Simulation summary

With HSE06 on r²SCAN geometries, we obtain for a Zn atom (bonded to 4 O; to 5 O without the defect; 1.95 Å from the defect) at an O vacancy (charge +2; the missing O was bonded to 4 Zn; nearest metals Zn at 1.8 Å, Zn at 1.9 Å, Zn at 2.0 Å, Zn at 2.1 Å and Zn at 3.0 Å) in amorphous In-Zn oxide (In:Zn = 1:3) (remark: such values missed their lab check; a learned potential made the glass) a quadrupole coupling C_Q of ⁶⁷Zn of -18.6 MHz.

Calculations on a Zn atom (bonded to 4 O; to 5 O without the defect; 2.38 Å from the defect) at an O vacancy holding one H (charge +1; as H on metal; the missing O was bonded to 4 Zn; nearest metals Zn at 1.9 Å, Zn at 2.0 Å, Zn at 2.0 Å, Zn at 2.4 Å and Zn at 3.1 Å) in amorphous GaZnO_x (Ga/Zn = 1/5) with HSE06 on r²SCAN geometries (remark: such values missed their lab check; a learned potential made the glass) yield a quadrupole coupling C_Q of ⁶⁷Zn of 17.7 MHz.